crystal; case; functional; remark; result
amorphous Si3N4 with 4.3 F and 4.3 NH per nm²; reaction F* + RuO4 → RuO4F* (bound by one of its O in the place of that F), 1.16 nm² cell, gas at 10 Pa; transition-state theory on r2SCAN+rVV10; "this method missed its lab check on sticking probabilities; a higher saddle may lie on the way; its edge-sharing tetrahedra may be unusually reactive; one patch of a glass that a learned potential made; the product can fall back, so it assumes a further step that takes 1 s; the slab has a lower form; with estimated vibrations"; "log10 of the net rate per site in s⁻¹, ignoring competing reactions (150 °C) -23.8; log10 of the net rate per site in s⁻¹, ignoring competing reactions (250 °C) -21.8; log10 of the net rate per site in s⁻¹, ignoring competing reactions (350 °C) -20.4; log10 of the net rate per site in s⁻¹, ignoring competing reactions (450 °C) -19.4"
OH-terminated amorphous Al₂O₃ (7.2 OH nm⁻²); "reaction [C4H12NSi]* + Mo(PhEt)2 → [C4H12NSi]Mo(PhEt)* + PhEt (Mo(PhEt)2 = bis(ethylbenzene)molybdenum) at a full inhibitor layer of bis(dimethylamino)dimethylsilane (bound by SiMe2(NMe2)2 + H* → SiC4H12N* + C2H7N; 1.8 per nm²), less one molecule per cell,, A = 1.11 nm², P = 10 Pa"; transition-state theory on rev-vdW-DF2//r2SCAN+rVV10; "not checked against measurements; crowded by its periodic images; from a constrained structure, not a true saddle; one patch of a glass that a learned potential made; the slab has a lower form; with estimated vibrations"; "log10 of the net rate per site in s⁻¹, ignoring competing reactions (150 °C) -24.9; log10 of the net rate per site in s⁻¹, ignoring competing reactions (250 °C) -20.6; log10 of the net rate per site in s⁻¹, ignoring competing reactions (350 °C) -17.6"
clean W(110); "reaction MoF6 → MoF5* + F* at a full inhibitor layer of 3-hexyne (bound by hexyne → C6H9* + ½ H2; 3.4 per nm²), less one molecule per cell,, A = 1.48 nm², P = 10 Pa"; transition-state theory on optB88-vdW//r2SCAN+rVV10; "not checked against measurements; an unconfirmed saddle; with estimated vibrations"; "log10 of the net rate per site in s⁻¹, ignoring competing reactions (250 °C) 4.2; log10 of the net rate per site in s⁻¹, ignoring competing reactions (400 °C) 4.1; log10 of the net rate per site in s⁻¹, ignoring competing reactions (550 °C) 4.1"
OH-terminated amorphous SiO₂ (4.1 OH nm⁻²); reaction O-H* + Ta(NMe2)5 → O-Ta(NMe2)4* + HNMe2 (Ta(NMe2)5 = pentakis(dimethylamido)tantalum), A = 1.45 nm², P = 10 Pa; transition-state theory on r2SCAN+rVV10; "this method missed its lab check on sticking probabilities; a lower path may exist; one patch of a glass that a learned potential made; the slab has a lower form"; "log10 of the net rate per site in s⁻¹, ignoring competing reactions (150 °C) 4.1; log10 of the net rate per site in s⁻¹, ignoring competing reactions (250 °C) 4.1; log10 of the net rate per site in s⁻¹, ignoring competing reactions (350 °C) 4.0; log10 of the net rate per site in s⁻¹, ignoring competing reactions (450 °C) 4.0"